BEEF-vdW gives a neutral Pd vacancy in Co2PdNi5 in Pbam (32-atom cell) an electronic density of states near the Fermi level (within about 0.4 eV) of 1.389 states/eV per atom, a near-EF spin polarization of -76.25 %, a total magnetic moment per cell of 28.09 μB and a largest local magnetic moment (spin contribution) of 1.795 μB.
PET-OMAD-S (machine-learned potential) gives Ba1 Ge2 Rh3 in P6/mmm a bulk modulus of 132 GPa.
DFT (r2SCAN) gives Co1 Mo1 Rh2 in I4/mmm a net spin moment of 0.5 μB per atom.
AM05 predicts that a neutral Te interstitial in Zn4STe3 in Amm2 (32-atom cell, from the pure elements) (remark: doubtful: it includes the strain energy of another functional's geometry) has a formation enthalpy of 1.5 eV.
DFT (PBEsol) predicts that the Ag1 Al1 Sc4 Zn2(10-10) surface in R-3m (4.1-Å-thick slab) has a surface formation energy of 1.5 J/m^2.
PET-OMAD-S (machine-learned potential) gives Ag1 Mg1 Sn2 Sr1 in I-4m2 a Hill-averaged shear modulus GH of 24.35 GPa, a VRH Young's modulus of 62.26 GPa, an elastic modulus C11 of 77.30 GPa, an elastic modulus C12 of 23.26 GPa, an elastic modulus C13 of 32.97 GPa and an elastic modulus C33 of 93.51 GPa.
DFT-LDA gives the (001) surface of MgRh4Se8 in F-43m (15.6 Å film) an electronic density of states near the Fermi level (within about 0.2 eV) of 0.617 states/eV per atom.
PBEsol+DMFT gives a vanadium dopant on a Zr site in WC-type zirconium monotelluride (1-in-18 replacement) a largest lasting magnetic moment of any d shell in the paramagnetic regime of 2.296 μB and a max. instantaneous d moment of 2.889 μB.
DFT (PBEsol) predicts that Ga substituting for Al (next to 6 Al, 1 Pt and 7 Rh) in Rh5PtAl6 in C2/m (1 in 18) has an electronic density of states near the Fermi level (within about 0.4 eV) of 0.316 states/eV per atom.
HISS gives the Mo1 N4 Ti4(101) surface in I4/m (10.7-Å-thick slab) a calculated energy gap of 0.0 eV.
hybrid DFT (HSE06) predicts that a (001)-oriented film of Cd1 Na1 O2 Rb1 (roughly 7 angstroms thick, using the ordered phase's crystallographic axes, outermost rubidium atoms replaced by thallium) has a conduction band minimum below the vacuum level of 2.0 eV.
DFT-LDA predicts that Te substituting for As in Sc4PAsSb2 in P2/m (1 in 4) (remark: doubtful: it includes the strain energy of another functional's geometry) has a ΔE_sub of 0.3 eV.